Computed values

| Compound | Symmetry | Case | Theory | Result |
|---|---|---|---|---|
| tetragonal In₂PBi(110) | I-42d | 6.7 Å film | GW (G0W0 from r2SCAN) | calculated band gap 0.99 eV |
| monoclinic ordered In₀.₅Ga₀.₅S(010) | P2₁/m | 5.5 Å film | r2SCAN+rVV10 | ionization energy 5.25 eV |
| monoclinic ZnN₆ | C2 | gold replacing zinc, 25% Au | LDA | calculated widest gap near the Fermi level 2.366 eV; calculated gap between filled and empty levels 0.034 eV |
| tetragonal Mg₃Ag₁₂Al | P4/mmm | neutral aluminum antisite on the magnesium site (site 2 of 2), 32-atom cell | r²SCAN | mean outward shift of the defect site's first shell of neighbours -0.028 Å; largest shift of a host atom 0.079 Å |